Calculations on Zn_Mg (site 2 of 3) in Ba₂Mg₄InGa₃ in P-4m2 (on 1 of 16 sublattice sites) with r2SCAN+SOC yield a substitution energy E_sub of 0.09 eV. With WC, we obtain for Al_Ga in SrGaSiH in P3m1 (on 1 of 9 sublattice sites) (remark: doubtful: it includes the strain energy of another functional's geometry) a substitution energy E_sub of -0.04 eV. Calculations on Ti_Hf in HfNiAl₅ in P4/mmm (on 1 of 4 sublattice sites) with PBEsol yield a substitution energy E_sub of 0.09 eV. With r2SCAN, we obtain for Ru_Fe in FeCoPt₂ in Cmmm (on 1 of 8 sublattice sites) a substitution energy E_sub of 1.02 eV. Calculations on Mn_Co in LaIrCoSi₂ in I-4m2 (on 1 of 5 sublattice sites) with PBEsol yield a substitution energy E_sub of 0.34 eV. With r2SCAN, we obtain for Ag_Hg in CuHgF₅ in C2/m (on 1 of 4 sublattice sites) a substitution energy E_sub of 0.76 eV. With r2SCAN+SOC, we obtain for Mo_Hf (site 2 of 3) in Hf₃Ti₃C₂N₄ in P3m1 (on 1 of 12 sublattice sites) a substitution energy E_sub of 2.62 eV. With PET-MAD-S 1.6 (machine-learned potential), we obtain for Si_Al in Hf₂ZrAl in P4/mmm (on 1 of 8 sublattice sites) a substitution energy E_sub of -0.41 eV. With r2SCAN, we obtain for Ir_Rh in Hf₃Rh₂In₃ in P-62m (on 1 of 6 sublattice sites) a substitution energy E_sub of -0.22 eV. Calculations on Mg_Na (site 1 of 2) in C14 Laves phase Na₂Ba (on 1 of 24 sublattice sites) with HSE06 yield a substitution energy E_sub of 0.09 eV. With r2SCAN+rVV10, we obtain for Sc_Ti in L12 TiPd₃ in Pm-3m (on 1 of 8 sublattice sites) a substitution energy E_sub of -1.33 eV. Calculations on Mg_Si in MnP-type PtSi (on 1 of 16 sublattice sites) with r2SCAN+SOC (remark: doubtful: it includes the strain energy of another functional's geometry) yield a substitution energy E_sub of -0.95 eV. With PET-OMat-S (machine-learned potential), we obtain for Al_Sn (9-fold site) in Ba₃In₂Sn₃ in P2₁/m (on 1 of 12 sublattice sites) a substitution energy E_sub of 1.10 eV. Calculations on Co_Cu in Cu₂Al₃ in P-3m1 (on 1 of 12 sublattice sites) with PET-OMat-S (machine-learned potential) yield a substitution energy E_sub of -1.54 eV. Calculations on Nb_Sc in L12 ScIr₃ (on 1 of 8 sublattice sites) with r2SCAN+D3(BJ)+SOC (remark: doubtful: it includes the strain energy of another functional's geometry) yield a substitution energy E_sub of -0.19 eV. With r2SCAN, we obtain for Cd_Ga in Ag₂GaBO₄ in I-4 (on 1 of 5 sublattice sites) a substitution energy E_sub of 3.42 eV.